| Compound | Symmetry | Case | Method | Result |
|---|---|---|---|---|
| TaNbMoAl<sub>9</sub> | Cm | neutral Nb antisite on the Al site (next to 8 Al, 2 Mo and 2 Ta), 36-atom cell | r²SCAN+rVV10 | average DOS within approximately ±0.4 eV of the Fermi level 0.276 states/eV per atom; spin polarization ratio near the Fermi energy 1.04 %; total magnetization of the cell 0.574 Bohr magnetons; maximum atom-resolved spin moment 0.208 Bohr magnetons |
| Y<sub>2</sub>NiZn | - | (110) surface slab, about 10 Å thick | HSE12 | theoretical electronic band gap 0.00 eV |
| (010) cesium tin fluoride surface | Pnma | 9.0 Å film | HSE06 | electron affinity 0.98 eV |
| (110) YAg<sub>8</sub> surface | I4/mmm | 6.2 Å film | HSE06 | work function Φ 4.17 eV |